Computed values

| formula | space group | system | functional | remark | magnetization M [μB per atom] |
|---|---|---|---|---|---|
| HoPd2Si2 (holmium palladium silicide) | I4/mmm | (100) slab, 4.1 Å thick layer | r²SCAN | doubtful: the cell isn't fully relaxed | 0.72 |
| MnFeB<sub>3</sub> | Cmcm, no. 63 | - | r²SCAN+rVV10 | - | 0.80 |
| Fe2Co | P-3m1 | - | r²SCAN | - | 2.40 |
| RhCo<sub>4</sub> | I4/mmm, no. 139 | - | HSE | - | 1.73 |
| CdNiF<sub>4</sub> (010) | Cmmm, no. 65 | 10.4 Å film | r²SCAN+rVV10 | - | 0.33 |
| SrFe2ZrO6 | Pmn21 | (010) surface, 11.0 Å film | GGA-PBEsol | not the ground state | 0.66 |
| MgOsO<sub>4</sub> | - | (010) slab, about 13 Å thick ({110} on the underlying tetragonal axes), with Se for the outermost O | HSE | - | 0.15 |
| RuCo<sub>2</sub>NiAl<sub>4</sub> | P4/mmm, no. 123 | - | LDA | - | 0.00 |
| NbFeS<sub>5</sub> | P2<sub>1</sub>/m, no. 11 | two-dimensional crystal, 2 layers | HSE | doubtful: the cells may be in different spin or electronic states, so their differences needn't come from the stated change | 0.21 |
| CoCu<sub>4</sub> | - | (0001) slab, about 10 Å thick ({111} on the underlying cubic axes), with Ru for the outermost Cu | HSE | - | 0.95 |
| MnPtCuAl | - | (110) film, about 11 Å thick, with Cd for the outermost Al | GGA-PBEsol | - | 0.96 |
| NpOs<sub>2</sub>Si<sub>2</sub> | I4/mmm, no. 139 | - | r²SCAN | - | 0.73 |
| V<sub>3</sub>C | - | (100) slab, about 8 Å thick | GAM | - | 0.32 |
| L12-ordered CrPt<sub>3</sub> (311) | - | 7.0 Å film | GGA-PBEsol | - | 0.69 |
| CrPd8 | I4/mmm | (100) surface, 8.2 Å film | r²SCAN+rVV10 | not the ground state | 0.25 |
| K2AuCoO4 | Amm2 | (010) surface, 6.6 Å film | r²SCAN | - | 0.25 |